With HSE06 on r2SCAN geometries, we obtain for the perfect screw dislocation in AlAs (F-43m) (Burgers vector 1/2⟨110⟩, line along ⟨110⟩, core structure: shuffle set, in the middle of a six-membered ring, dipole array with cores 20 Å apart) (remark: the same calculation in r2SCAN missed its lab check; the lowest core is split in two, so its energy depends on the cell; the structures' cores lie at unlike spacings) an excess core energy per unit length over the most stable r2SCAN core structure of 0.032 eV/Å.